Computed values

We ran DFT (r2SCAN) on Cu$_2$HgSiS$_4$ (space group I-42m) and found that its (s$_{11}$ + s$_{12}$) at T = 0 K is 11.1 1/TPa, its 0 K compliance matrix element S$_{13}$ is -7.35 1/TPa and its 0 K compliance matrix element S$_{33}$ is 19.9 1/TPa. We ran r2SCAN+U + spin-orbit coupling on n-type carriers in NiO$_2$ (nickel dioxide) (space group R-3m) and found that its peak τ-scaled power factor σS²/τ at 300 K is 24 ×10¹⁰ W/(m K² s), its peak τ-scaled power factor σS²/τ at 600 K is 62 ×10¹⁰ W/(m K² s) and its peak τ-scaled power factor σS²/τ at 900 K is 92 ×10¹⁰ W/(m K² s).